Within GFN1-xTB (tight binding), SiGe in P-6m2, #187 ((10-10)-plane biaxial strain: -0.5%) is found to have a computed band gap Eg of 0.2 eV. Experiment gives Si0.5Ge0.5 (alloy, amorphous) an optical gap of 1.45 eV (film, hydrogenated a-Si,Ge:H, about 50 at.% Ge, glow discharge, Tauc plot).
Within HSE06@PBE, a sheet of HgSbSeS2 (+1.6% biaxial strain in its plane) is found to have a computed band gap Eg of 2.0 eV.
Fe2Ni in P-3m1 (-1.2% biaxial strain in the (0001) plane) was studied in DFT (PBE), where its computed band gap Eg equals 0.0 eV.
Within DFT (LDA), SnYGe in Cmcm, #63 is found to have a computed band gap Eg of 0.0 eV.
Within LAK, HfSiC2 in Pmm2 is found to have a computed band gap Eg of 0.0 eV.
Within DFT (LDA), YAl3B2N6 in P3m1 is found to have a computed band gap Eg of 2.2 eV.
Within DFT (PBE), Ti2VMoSe8 in P2/m, #10 is found to have a computed band gap Eg of 0.0 eV.
Within PBE+D3(BJ), PtTiS4 in P2/m, #10 is found to have a computed band gap Eg of 0.3 eV.
ZnSiSb2 in P3m1, #156 was studied in DFT (LDA), where its computed band gap Eg equals 0.0 eV.
Ta3Nb2 in I4/mmm, #139 was studied in DFT (LDA), where its computed band gap Eg equals 0.0 eV.
Within DFT (PBE), Hg2Zn5S6Se in R3m (-2.25% biaxial strain in the (0001) plane) is found to have a computed band gap Eg of 0.0 eV.
Within B3PW91, K2BaS2 in P-3m1, #164 is found to have a computed band gap Eg of 4.2 eV.